Zr3Si3N8 (R3), under biaxial strain of -1.2% in the (0001) plane by r²SCAN → energy relative to the unstrained cell 3.767 meV/atom, mean in-plane stress, positive in tension -4.059 GPa
Ti2TaAl5 (Pmm2) by PET-OMAD-S (machine-learned potential) → volume 16 Å³/atom
CSe2 (Ima2) by HSE06@PBE → calculated band gap 1.9 eV
SnGe3Si2N8 (Pm), ε_[100] = +1.6%, uniaxial by mBJ → calculated smallest direct gap 3.390 eV